Simulation summary

| compound | space group | case | theory | result |
|---|---|---|---|---|
| Bi1 Pb1 Sb1 Te4 | I-4m2, #119 | - | revPBE | computed band gap 0.00 eV |
| Au1 In2 Pd9 | Cmmm, #65 | pressure: 6 GPa | SevenNet-0 (machine-learned potential) | volume 15.8 Å³ per atom |
| Ba3 S6 Sc2 | I4/mmm, #139 | constrained to the Ba3Y2S6 lattice | PBEsol | mean distance to the nearest neighbour 2.679 Å; mean distance from the Sc site to its 5 nearest neighbours 2.554 Å |
| In1 N6 Sc5 | Cmmm, #65 | biaxial ε_∥ = +1.5%, (100) plane | PBE | longest distance from In to its first shell of neighbours 2.398 Å; strain normal to the (100) plane -0.926 % |
| Ge1 S3 Sn2 | P-3m1, #164 | - | PBE | volume 23.3 Å³ per atom |
| phoenicochroite (CrPb2O5) | - | -0.8% [100] uniaxial strain | PBEsol | energy relative to the unstrained cell 0.206 meV/atom; uniaxial stress, positive in tension -0.528 GPa |
| α2-Ti3Ga | - | +0.75% [11-20] uniaxial strain | r²SCAN | mean transverse strain -0.255 % |
| Co2 Pd1 | P6_3/mmc, #194 | - | PBEsol | volume 12.2 Å³ per atom |
| Ag5 Cu1 Sn2 | Pm, #6 | - | PET-OMat-S (machine-learned potential) | energy of formation 0.01 eV per atom |
| Cd5 Pb1 S2 Se4 | Cm, #8 | +0.75% [010] uniaxial strain | PBEsol | energy relative to the unstrained cell 0.158 meV/atom; uniaxial stress, positive in tension 0.297 GPa |
| TiNb3Co8 | P-4m2 | - | PBE | lattice constant a 4.737 Å; lattice constant c 6.699 Å; density 8.815 g/cm³; mean distance to the nearest neighbour 2.493 Å |
| GeSn5N8 | F-43m | - | r²SCAN | computed band gap 0.81 eV |